Calculated properties

Crystal, Symmetry, System, Functional, Remark, Result
triclinic Re3Se4Cl, P-1, "gap: G0W0, wavelength: 589, thickness: 500", "r2SCAN+rVV10 with independent particles and G0W0's gap, where absorption reaches 1 per μm", "by direct transitions alone, 0.19 eV above the indirect gap", threshold energy hν for an absorption coefficient of 1 per micron 2.11 eV
triclinic SrHf7O15, P-1, -, r2SCAN meta-GGA, -, net magnetic moment μ 0.00 Bohr magnetons per atom
trigonal Ca5Ta4O15, P-3c1, -, HSE06 hybrid DFT, -, calculated bandgap energy 4.94 eV
ilmenite-type MgTiO3(10-17), -, -, r2SCAN+rVV10, -, E_surf 1.40 J/m2
cubic TiMoRe2(111), Fm-3m, -, r2SCAN+rVV10, -, E_surf 3.87 J/m2
LiGa3As2Te2, P-4m2, -, r2SCAN meta-GGA, -, crystal density 4.96 g cm⁻³; formation energy with respect to competing phases 26 meV per atom; cohesive energy 3.12 eV/atom
monoclinic Ba6Sc2Ga4O15, Cc, -, r2SCAN meta-GGA, -, total (electronic + ionic) dielectric constant 24.4
orthorhombic HgCd2Te2Se, Cmc21, -, "the study of doping limits (r2SCAN+rVV10, against HSE06's band edges)", -, n-type pinning energy below the CBM -0.32 eV; p-type doping limit above the VBM -0.22 eV; larger of the doping-limit offsets EC − E_lim(n) and E_lim(p) − EV -0.22 eV